First-principles data

r2SCAN predicts that the Mo-Ti pair (Mo on Cu's site and Ti on Cu's site) in Cu [Fm-3m] (108-site supercell, 2.49 Å apart, on lattice sites 2.53 Å apart, sharing 4 host neighbours) has a change in the relaxation volume on pairing of 0.2 Å³, a largest displacement of a host atom of 0.10 Å, a Bader charge of Mo of 0.34 e, a shortest Mo-Cu distance of 2.57 Å, a displacement of Mo off the lattice site of 0.01 Å and a Bader charge of Ti of 1.31 e.